Simulation summary

formula & space group & case & method & result \\
\hline
ordered BiAsSe$_{1.5}$Te$_{1.5}$ & R3m, No. 160 & - & r²SCAN+rVV10 & volume 28.7 Å³/atom \\
Ni$_8$Pt$_2$FeMn$_5$ & P$\bar{1}$, No. 2 & biaxially strained by -2% in the (001) plane & PBEsol & unit-cell edge length a 4.287 Å; unit-cell edge length b 6.607 Å; lattice constant c 6.761 Å; theoretical density 10.98 g/cm3; mean distance to the closest neighbouring atom 2.467 Å; shortest center-to-vertex distance in the Ni coordination polyhedron 2.458 Å \\